Simulation summary

crystal & symmetry & case & theory & remark & ¹⁷⁷Hf Fermi contact hyperfine interaction [MHz] & dipolar ¹⁷⁷Hf hyperfine coupling constant T (A∥ = a_iso + 2T) [MHz] \\
\hline
monoclinic HfO2 & P21/c & Sr on Hf's site next to W on Hf's site, charge -1, spin 1/2, about C1 symmetry, nucleus: Hf with 7 O at 2.04 to 2.22 Å, 3.39 Å from the atom with the most spin & hybrid DFT (HSE06) & hardly checked against measurements for such a metal; the isotropic part lacks core polarization & 21.3 & 0.67 \\
HfZrO4 & Pc & Ta on Hf's site next to Y on Zr's site, polar orthorhombic phase, Hf and Zr in alternate (001) planes, charge -1, spin 1/2, about C1 symmetry, nucleus: Hf with 7 O at 2.05 to 2.28 Å, 3.79 Å from the atom with the most spin & PBEsol on HSE06 geometries & hardly checked against measurements for such a metal; the isotropic part lacks core polarization & 2.74 & 0.50 \\